Simulation summary

| formula | symmetry | system | method | IP [eV] |
|---|---|---|---|---|
| SrRh2(P2O7)2(010) | P-1, #2 | half a plane of SrRh termination above O, from the bulk band edges | r2SCAN | 4.49 |
| YAgTeS(10-11) | R-3m, #166 | Te termination above Ag, from the bulk band edges | r²SCAN+rVV10 | 5.55 |
| CsYMo2O8 | P2/c | (101) surface, ending in O over O and 2 O, from the bulk band edges | HSE06 | 8.61 |
| Mg3WN4(110) | Pmn21, #31 | Mg termination above N and Mg, from the bulk band edges | r2SCAN | 4.91 |